First-principles data

With MACE-MPA-0 (machine-learned potential), we obtain for UCoSb [F-43m] a lowest optical phonon at the zone centre (negative if imaginary) of 145.8 cm⁻¹.

Calculations on Xe [Im-3m] with r²SCAN+D4 yield a volume of 63.4 Å³ per atom.

Calculations on Ta3B2 [P4/mbm] ((110)-plane biaxial strain: -4.5%, cell clamped out of plane) with PBEsol yield a density of states within about 0.2 eV of the Fermi level of 0.251 states/eV per atom, an energy relative to the unstrained cell of 117.0 meV/atom and a mean in-plane stress, positive in tension of -37.28 GPa.

Calculations on Ti6MoFe [I4/mmm] (+0.75% [001] uniaxial strain) with PBEsol yield a density of states within about 0.2 eV of the Fermi level of 1.358 states/eV per atom, an energy relative to the unstrained cell of 0.212 meV/atom and a uniaxial stress, positive in tension of 1.027 GPa.